DFT results

| Formula | Space group | Functional | Remark | Ratio of bulk to shear moduli (K/G) | Longitudinal elastic wave velocity (v_l) [km/s] | v_t [km/s] | Average speed of sound [km/s] | T_Debye [K] | Theoretical minimum κ_L [W/(m·K)] |
|---|---|---|---|---|---|---|---|---|---|
| Mg6MnSe8 | Fm-3m, #225 | DFT (r2SCAN) | - | 1.51 | 5.04 | 2.99 | 3.31 | 355 | 0.80 |
| V7Pd | I4/mmm, #139 | DFT (r2SCAN) | metallic, and in good metals electrons carry most of the heat | 3.07 | 6.36 | 3.03 | 3.41 | 428 | 1.2 |
| Mn11Si5 | Pm-3m, #221 | DFT (r2SCAN) | metallic, and in good metals electrons carry most of the heat | 2.12 | 7.07 | 3.80 | 4.24 | 566 | 1.6 |
| Sc4Pd2CuZn | R-3m | DFT (r2SCAN) | metallic, and in good metals electrons carry most of the heat | 2.66 | 5.08 | 2.54 | 2.85 | 325 | 0.83 |